Calculated properties

| formula | symmetry | theory | remark | ΔH<sub>f</sub> [eV atom⁻¹] | expt. |
|---|---|---|---|---|---|
| TiNbCo<sub>4</sub> intermetallic | R-3m | LAK | doubtful: it includes the strain energy of another functional's geometry | 0.2 | - |
| ZnSiO<sub>3</sub> | C2/m | PBEsol | - | -2.2 | ZnSiO3 (orthorhombic, Pbca): formation enthalpy = -1232 kJ/mol, or -2.554 eV/atom |
| ordered Ba<sub>0.5</sub>Sr<sub>0.5</sub>PbO<sub>3</sub> | P4/mmm | MACE-MPA-0 (machine-learned potential) | - | -1.8 | - |
| Lu<sub>4</sub>AlNbO<sub>10</sub> (lutetium aluminum niobium oxide) | Cc | PBE | - | -3.2 | - |